First-principles data

When the band of the wag of CH2 bonded to C and Mo (mixed with the rock of CH3 bonded to C; one mode per cell) at the reacting site after the step O-MoCl4* + BEt3 → O-MoEtCl3* + BEt2Cl (earlier: MoCl5 binds at O-H and loses Cl as HCl) on α-cristobalite SiO2(101) with 4.9 single silanols per nm² (1.6 nm² cell) is calculated with r2SCAN+rVV10 (remark: the product may have lower forms), the relative contribution of the named vibration to the band is 59 %.